Task: estimate the HSE06 result for V_O near the interface of m-HfO2 (001) over amorphous SiO2 (0.2 Å into the monoclinic HfO2 from interface 1) (remark: one site in one model; one charge is only metastable; the defect moves or rebonds away from this site; this method missed its lab check).
Answer: transition level above valence band of monoclinic HfO2 (+2/+1) 6.41 eV